Simulation summary

Calculations on cleavage along a (111) plane doped with Ge at Cu sites in cubic Cu (copper) in Fm-3m (germanium sheet concentration 4.52/nm², equivalent to 1 in every 4 primitive planar cells, neutral supercell, split at an interlayer distance of 2.06 Å) with r2SCAN+rVV10 on r2SCAN geometries (remark: not checked against measurements) yield a change in unrelaxed cleavage energy per Ge atom with respect to the pristine crystal of -0.84 eV, an ideal cleavage strength (rigid separation, estimated at the opening where the r2SCAN stress peaks) of 20.4 GPa and an estimated change in peak cohesive stress (σ_max − σ_max,pure)/σ_max,pure at the r2SCAN peak-traction opening of -15.1 %.
Calculations on cleavage along a (0001) plane doped with Ge at Co sites in hexagonal Co (cobalt) in P6_3/mmc (germanium sheet concentration 4.78/nm², equivalent to 1 in every 4 primitive planar cells, neutral supercell, split at an interlayer distance of 1.98 Å) with r2SCAN on rescaled PBEsol geometries (remark: not checked against measurements) yield a change in unrelaxed cleavage energy per Ge atom with respect to the pristine crystal of -1.19 eV, a critical cleavage stress σ_c for rigid separation, estimated at the PBEsol peak-stress opening of 27.9 GPa and a relative change in maximum cleavage stress compared with the pristine crystal, estimated at the PBEsol peak-stress separation of -19.6 %.
Calculations on cleavage through a sheet of Ge on Fe sites in the (110) plane of Fe in Im-3m (4.55 Ge per nm² or 1 per 4 primitive cells of the plane, neutral cell, cut between atomic planes 1.97 Å apart) with DFT (PBEsol) (remark: not checked against measurements) yield a change in unrelaxed cleavage energy per Ge atom with respect to the pristine crystal of -1.23 eV, a critical cleavage stress σ_c for rigid separation of 35.1 GPa and a relative change in peak traction with respect to the pure crystal of -13.2 %.